Simulation summary

rutile MgF2 in P42/mnm, As on Mg's site, in the growth that favours it most, with chemical potentials relative to the elements of 0 eV for As and -5.46 eV for Mg / r²SCAN with HSE06 band edges (remark: not checked against measurements) / defect formation energy ΔH_D,q (q = +1, E_F = E_V): -2.82 eV / defect formation energy ΔH_D,q (q = 0, E_F = E_V): 3.27 eV / defect formation energy ΔH_D,q (q = -1, E_F = E_V): 10.78 eV / defect formation energy ΔH_D,q (q = -2, E_F = E_V): 18.92 eV / ΔH_f (E_F = E_VBM + E_g/2): 1.92 eV
rutile TiO2 supercell (8 formula units) containing 1 oxygen vacancy and 2 Ga substituting for Ti, single-domain (101) thin film coherent with MoO2, at 0 K and constant strain, energetically preferred among sampled configurations, P1 structure, axes of the rutile parent cell / DFT-PBEsol (remark: the same calculation in r2SCAN+rVV10 missed its lab check; for one orientation of the dopants; undoped rutile TiO2 comes out much too soft) / secant permittivity along the film normal between ±1 MV/cm: 49.9 / induced polarization along the film normal at E = 1 MV/cm (stiffer bias polarity): 4.18 μC/cm2 / energy-storage density W at 1 MV/cm normal to the film in the stiffer sense: 2.07 J/cm³